DFT results

Calculations on Al4In2WO12 (space group P1, no. 1) with MACE-MPA-0+D3(BJ) (machine-learned potential) yield a shear modulus (Hill average) of 58.83 GPa, a Young's modulus (Hill average) of 159.3 GPa, a highest zone-centre vibration of the computed cell of 880.6 cm⁻¹, an energy of mixing from Al6WO12 and In6WO12 in the R-3 structure of 53.64 meV/atom, a Poisson's ratio (Hill average) of 0.354 and a longitudinal speed of sound in a polycrystal of 6.587 km/s. Calculations on diamond-cubic Ge (space group Fd-3m, no. 227) with GFN1-xTB (tight binding) yield a shear modulus (Hill average) of 32.15 GPa, a Young's modulus (Hill average) of 83.57 GPa, an elastic constant C11 of 103.5 GPa, an elastic constant C12 of 52.61 GPa, an elastic constant C44 of 37.60 GPa and a Poisson's ratio (Hill average) of 0.300. Measurements on it find a shear modulus of 55 GPa (polycrystal, 298 K), a Young's modulus of 128 GPa, a C11 of 129 GPa (cubic, single crystal, 298 K), a C12 of 48.23 GPa (single crystal, 298 K), a C44 of 67.3 GPa (diamond structure, elastic wave velocity) and a Poisson's ratio of 0.28. Calculations on Mg3CdH6F2 (space group Amm2, no. 38) with SevenNet-0 (machine-learned potential) yield a shear modulus (Hill average) of 24.07 GPa, a Young's modulus (Hill average) of 59.23 GPa, a highest zone-centre vibration of the computed cell of 1481 cm⁻¹, an energy of mixing from Mg3CdF8 and Mg3CdH8 in the Cmmm structure of 47.76 meV/atom, a Poisson's ratio (Hill average) of 0.230 and a longitudinal speed of sound in a polycrystal of 4.963 km/s. Calculations on LaB2C2 (space group P4/mbm, no. 127) with PET-MAD-S 1.6 (machine-learned potential) yield a shear modulus (Hill average) of 94.86 GPa, a Young's modulus (Hill average) of 230.9 GPa, an elastic constant C11 of 339.1 GPa, an elastic constant C12 of 151.3 GPa, an elastic constant C13 of 43.60 GPa and an elastic constant C33 of 176.9 GPa. Calculations on Sc2AlN3 (space group Immm) with PBE yield a shear modulus (Hill average) of 148.0 GPa and a Young's modulus (Hill average) of 358.9 GPa. With PET-OMat-S (machine-learned potential), we obtain for TiWTa4Al18 (space group Cmmm) a shear modulus (Hill average) of 86.14 GPa, a Young's modulus (Hill average) of 211.3 GPa, a highest zone-centre vibration of the computed cell of 386.2 cm⁻¹ and an energy of mixing from TiTa2Al9 and WTa2Al9 in the Fmmm structure of -0.996 meV/atom. Calculations on AlInGa4N6 (space group Cm, no. 8) with GFN1-xTB (tight binding) yield a shear modulus (Hill average) of 45.58 GPa, a Young's modulus (Hill average) of 117.9 GPa and a highest zone-centre vibration of the computed cell of 491.1 cm⁻¹. With PBE, we obtain for Hg3Zn3Se3Te2S (space group P31m, no. 157) a shear modulus (Hill average) of 17.73 GPa, a Young's modulus (Hill average) of 47.00 GPa, a highest zone-centre vibration of the computed cell of 257.2 cm⁻¹, an energy of mixing from HgZnSeTe and HgZnSeS in the P3m1 structure of -5.992 meV/atom, a Poisson's ratio (Hill average) of 0.326 and a longitudinal speed of sound in a polycrystal of 3.252 km/s. With SevenNet-l3i5 (machine-learned potential), we obtain for Zn4Hf3ZrO12 (space group R3) a shear modulus (Hill average) of 68.57 GPa, a Young's modulus (Hill average) of 177.6 GPa, a highest zone-centre vibration of the computed cell of 722.2 cm⁻¹, an energy of mixing from ZnZrO3 and ZnHfO3 in the R3c structure of 0.397 meV/atom, a Poisson's ratio (Hill average) of 0.295 and a longitudinal speed of sound in a polycrystal of 5.611 km/s. With rev-vdW-DF2, we obtain for cubic perovskite CsCdBr3 a shear modulus (Hill average) of 14.18 GPa, a Young's modulus (Hill average) of 36.46 GPa, an elastic constant C11 of 52.95 GPa, an elastic constant C12 of 16.04 GPa, an elastic constant C44 of 11.88 GPa and a Poisson's ratio (Hill average) of 0.286. When CsCdBr3 (hexagonal, P63/mmc) is measured, the shear modulus is 7.7 GPa (G66 component). Calculations on Ti2MnB6 (space group R-3m, no. 166) with MACE-MPA-0 (machine-learned potential) yield a shear modulus (Hill average) of 221.1 GPa, a Young's modulus (Hill average) of 506.0 GPa, a highest zone-centre vibration of the computed cell of 910.2 cm⁻¹, an energy of mixing from MnB2 and TiB2 in the P6/mmm structure of 17.61 meV/atom, a Poisson's ratio (Hill average) of 0.144 and a longitudinal speed of sound in a polycrystal of 10.44 km/s. Calculations on Ga3Al2AsSb4 (space group Imm2) with PBEsol+D3 yield a shear modulus (Hill average) of 32.13 GPa, a Young's modulus (Hill average) of 81.35 GPa, a Poisson's ratio (Hill average) of 0.266 and a Vickers hardness (empirical estimate) of 4.852 GPa. With PET-MAD-S 1.6 (machine-learned potential), we obtain for Ca2MgPdZn (space group Imm2, no. 44) a shear modulus (Hill average) of 19.41 GPa and a Young's modulus (Hill average) of 50.50 GPa. With PET-OMat-S (machine-learned potential), we obtain for NiZnSn8 (space group C222) a shear modulus (Hill average) of 15.57 GPa and a Young's modulus (Hill average) of 42.03 GPa. Calculations on TiWO5 (space group Pmn2_1, no. 31) with PBEsol yield a shear modulus (Hill average) of 53.64 GPa, a Young's modulus (Hill average) of 144.0 GPa, a Poisson's ratio (Hill average) of 0.342, a longitudinal speed of sound in a polycrystal of 6.284 km/s and a transverse speed of sound in a polycrystal of 3.079 km/s. Calculations on Sb2AsPO8 (space group Pm) with SevenNet-0+D3(BJ) (machine-learned potential) yield a shear modulus (Hill average) of 18.94 GPa, a Young's modulus (Hill average) of 48.11 GPa, a highest zone-centre vibration of the computed cell of 984.2 cm⁻¹, an energy of mixing from SbAsO4 and SbPO4 in the P21/m structure of 4.774 meV/atom and a Poisson's ratio (Hill average) of 0.270. Calculations on BaSrZr2O6 (space group Amm2, no. 38) with MACE-MPA-0 (machine-learned potential) yield a shear modulus (Hill average) of 76.37 GPa, a Young's modulus (Hill average) of 193.0 GPa, a highest zone-centre vibration of the computed cell of 726.5 cm⁻¹, a Poisson's ratio (Hill average) of 0.263, a longitudinal speed of sound in a polycrystal of 6.538 km/s and a transverse speed of sound in a polycrystal of 3.705 km/s. With PET-OMat-S (machine-learned potential), we obtain for AlInN2 (space group P-4m2) a shear modulus (Hill average) of 80.51 GPa, a Young's modulus (Hill average) of 205.3 GPa, a highest zone-centre vibration of the computed cell of 637.1 cm⁻¹, an energy of mixing from InN and AlN in the F-43m structure of 62.09 meV/atom, a Poisson's ratio (Hill average) of 0.275 and a longitudinal speed of sound in a polycrystal of 6.949 km/s. Calculations on Sc6MgCdC2 (space group Fm-3m, no. 225) with PBEsol yield a shear modulus (Hill average) of 47.51 GPa, a Young's modulus (Hill average) of 121.9 GPa, a highest zone-centre vibration of the computed cell of 472.2 cm⁻¹ and an energy of mixing from Sc3CdC and Sc3MgC in the Pm-3m structure of 6.280 meV/atom. Calculations on In2Ga3P5 (space group R3m) with PET-OMat-S (machine-learned potential) yield a shear modulus (Hill average) of 38.88 GPa, a Young's modulus (Hill average) of 97.61 GPa, an elastic constant C11 of 122.0 GPa, an elastic constant C12 of 39.01 GPa, an elastic constant C13 of 33.60 GPa and an elastic constant C33 of 142.2 GPa. Calculations on TiSiC2 (space group R3m, no. 160) with MACE-MPA-0 (machine-learned potential) yield a shear modulus (Hill average) of 59.41 GPa, a Young's modulus (Hill average) of 158.4 GPa, an elastic constant C11 of 285.9 GPa, an elastic constant C12 of 155.3 GPa, an elastic constant C13 of 85.40 GPa and an elastic constant C33 of 230.1 GPa. Calculations on Ba2ZrTiO6 (space group Fm-3m, no. 225) with PBEsol yield a shear modulus (Hill average) of 107.0 GPa, a Young's modulus (Hill average) of 265.0 GPa, an energy of mixing from BaZrO3 and BaTiO3 in the Pm-3m structure of -3.359 meV/atom, a Poisson's ratio (Hill average) of 0.239, a longitudinal speed of sound in a polycrystal of 7.120 km/s and a transverse speed of sound in a polycrystal of 4.172 km/s. With MACE-MPA-0 (machine-learned potential), we obtain for Ni6AsP2 (space group P-6) a shear modulus (Hill average) of 41.96 GPa, a Young's modulus (Hill average) of 116.5 GPa, a highest zone-centre vibration of the computed cell of 390.6 cm⁻¹, an energy of mixing from Ni2P and Ni2As in the P-62m structure of -18.27 meV/atom, a Poisson's ratio (Hill average) of 0.389 and a longitudinal speed of sound in a polycrystal of 5.429 km/s. With PBEsol, we obtain for ordered Sn0.125Ge0.125Si0.75 (space group Cm, no. 8) a shear modulus (Hill average) of 52.83 GPa, a Young's modulus (Hill average) of 130.4 GPa, an energy of mixing from GeSi3 and SnSi3 in the C2/m structure of 2.867 meV/atom, a Poisson's ratio (Hill average) of 0.234, a Vickers hardness (empirical estimate) of 7.978 GPa and a longitudinal speed of sound in a polycrystal of 6.670 km/s. Calculations on Hf8C5 (space group R-3m, no. 166) with PET-OMat-S (machine-learned potential) yield a shear modulus (Hill average) of 104.5 GPa, a Young's modulus (Hill average) of 261.2 GPa, an elastic constant C11 of 330.6 GPa, an elastic constant C12 of 93.92 GPa, an elastic constant C13 of 97.53 GPa and an elastic constant C33 of 322.9 GPa. With SevenNet-l3i5 (machine-learned potential), we obtain for Hf2SnPbSi4O16 (space group Imm2, no. 44) a shear modulus (Hill average) of 109.1 GPa, a Young's modulus (Hill average) of 277.8 GPa, a highest zone-centre vibration of the computed cell of 844.6 cm⁻¹ and an energy of mixing from HfSnSi2O8 and HfPbSi2O8 in the Cmm2 structure of 1.163 meV/atom. Calculations on MgZn4S3O2 (space group Imm2) with MACE-MPA-0 (machine-learned potential) yield a shear modulus (Hill average) of 32.81 GPa, a Young's modulus (Hill average) of 86.34 GPa, a highest zone-centre vibration of the computed cell of 493.4 cm⁻¹, an energy of mixing from MgZn4O5 and MgZn4S5 in the Imm2 structure of 47.58 meV/atom, a Poisson's ratio (Hill average) of 0.316 and a longitudinal speed of sound in a polycrystal of 5.466 km/s. Calculations on CdZn4S4Te (space group R3m, no. 160) with PBE yield a shear modulus (Hill average) of 25.45 GPa, a Young's modulus (Hill average) of 66.61 GPa, an elastic constant C11 of 91.91 GPa, an elastic constant C12 of 42.57 GPa, an elastic constant C13 of 35.03 GPa and an elastic constant C33 of 113.2 GPa. Calculations on Na4Bi3SbSe8 (space group R-3m, no. 166) with MACE-MPA-0 (machine-learned potential) yield a shear modulus (Hill average) of 19.06 GPa, a Young's modulus (Hill average) of 48.24 GPa, a highest zone-centre vibration of the computed cell of 177.0 cm⁻¹ and an energy of mixing from NaBiSe2 and NaSbSe2 in the Fd-3m structure of -1.590 meV/atom. Calculations on Ca2SnO4 (space group Pbam, no. 55) with r2SCAN+rVV10 yield a shear modulus (Hill average) of 72.64 GPa, a Young's modulus (Hill average) of 185.0 GPa, a Poisson's ratio (Hill average) of 0.273, a longitudinal speed of sound in a polycrystal of 6.940 km/s, a transverse speed of sound in a polycrystal of 3.876 km/s and an elastic Debye temperature of 547.8 K. With GFN1-xTB (tight binding), we obtain for Ga10AlInP10As2 (space group P1, no. 1) a shear modulus (Hill average) of 29.94 GPa, a Young's modulus (Hill average) of 76.76 GPa, a highest zone-centre vibration of the computed cell of 400.8 cm⁻¹ and an energy of mixing from Ga5AlP5As and Ga5InP5As in the Cm structure of -9.636 meV/atom. With EAM (force field), we obtain for Ag3Pt (space group Pm-3m) a shear modulus (Hill average) of 44.21 GPa, a Young's modulus (Hill average) of 120.1 GPa, an energy of mixing from Pt and Ag in the Fm-3m structure of 239.8 meV/atom, a Poisson's ratio (Hill average) of 0.358, a longitudinal speed of sound in a polycrystal of 3.849 km/s and a transverse speed of sound in a polycrystal of 1.809 km/s.